PtSeS in R-3m was studied in r2SCAN+rVV10, where its 11 component of the elastic stiffness tensor in Voigt notation equals 171 GPa, its 12 component of the elastic stiffness tensor in Voigt notation equals 58.4 GPa, its 13 component of the elastic stiffness tensor in Voigt notation equals 21.6 GPa, its 33 component of the elastic stiffness tensor in Voigt notation equals 31.3 GPa, its 44 component of the elastic stiffness tensor in Voigt notation equals 13.5 GPa and its 14 component of the elastic stiffness tensor in Voigt notation equals 2.2 GPa.

the Cu-Au-Zn compound Cu3Au2Zn4 in C2/m was studied in r²SCAN, where its 11 component of the elastic stiffness tensor in Voigt notation equals 189 GPa, its 12 component of the elastic stiffness tensor in Voigt notation equals 130 GPa, its 13 component of the elastic stiffness tensor in Voigt notation equals 101 GPa, its 22 component of the elastic stiffness tensor in Voigt notation equals 155 GPa, its 23 component of the elastic stiffness tensor in Voigt notation equals 128 GPa and its 33 component of the elastic stiffness tensor in Voigt notation equals 172 GPa.

LuSeI in Pmmn was studied in r2SCAN+rVV10, where its 11 component of the elastic stiffness tensor in Voigt notation equals 68.8 GPa, its 12 component of the elastic stiffness tensor in Voigt notation equals 15.3 GPa, its 13 component of the elastic stiffness tensor in Voigt notation equals 8.6 GPa, its 22 component of the elastic stiffness tensor in Voigt notation equals 109 GPa, its 23 component of the elastic stiffness tensor in Voigt notation equals 12.3 GPa and its 33 component of the elastic stiffness tensor in Voigt notation equals 16.0 GPa.

Within r²SCAN, the Sr-Ga-Al compound SrGa4Al3 in P4/mmm is found to have a 11 component of the elastic stiffness tensor in Voigt notation of 87.1 GPa, a 12 component of the elastic stiffness tensor in Voigt notation of 56.3 GPa, a 13 component of the elastic stiffness tensor in Voigt notation of 32.2 GPa, a 33 component of the elastic stiffness tensor in Voigt notation of 128 GPa, a 44 component of the elastic stiffness tensor in Voigt notation of 40.1 GPa and a 66 component of the elastic stiffness tensor in Voigt notation of 14.5 GPa.